According to rev-vdW-DF2, GeH₄ adsorption on the pristine TiN(111) slab with Ti termination (coverage 1.08 per nm², reacted: split into GeH (on Ti) and 3 × H (on Ti), 3 Ge-H bonds opened) has a shortest bond from adsorbate Ge to surface Ti of 2.58 Å.